Simulation summary

Within DD-PBE0 on HSE06 geometries, interstitial B in monoclinic HfO2 (P21/c) (charge 0, spin 1/2, about C1 symmetry, nucleus: Hf with 7 O at 2.06 to 2.36 Å and 1 B at 2.39 Å, 2.39 Å from the atom with the most spin) (remark: hardly checked against measurements for such a metal; this charge is never the stable one; the orbital term is left out, and may be large; the isotropic part lacks core polarization) is found to have an isotropic ¹⁷⁷Hf hyperfine coupling a of -24.2 MHz and an axial ¹⁷⁷Hf hyperfine coupling b (A∥ = a + 2b) of -0.86 MHz.
Within HSE, the V_Hf-V_O complex in ZrHfO4 (Pc) (polar orthorhombic phase, Hf and Zr in alternate (001) planes, charge -3, spin 1/2, on the O site with 2 Hf and 1 Zr at a mean 2.11 Å, about C1 symmetry, nucleus: Hf with 6 O at 2.02 to 2.23 Å, 3.54 Å from the atom with the most spin) (remark: hardly checked against measurements for such a metal; the isotropic part lacks core polarization) is found to have an isotropic ¹⁷⁷Hf hyperfine coupling a of 103 MHz and an axial ¹⁷⁷Hf hyperfine coupling b (A∥ = a + 2b) of 10.1 MHz.
Si_Hf in zircon-type HfSiO4 (charge -1, spin 1/2, about C1 symmetry, nucleus: Hf with 8 O at 2.07 to 2.27 Å, 6.85 Å from the atom with the most spin) was studied in PBEsol on HSE06 geometries (remark: the isotropic part lacks core polarization), where its isotropic ¹⁷⁷Hf hyperfine coupling a equals 3.35 MHz and its axial ¹⁷⁷Hf hyperfine coupling b (A∥ = a + 2b) equals 0.17 MHz.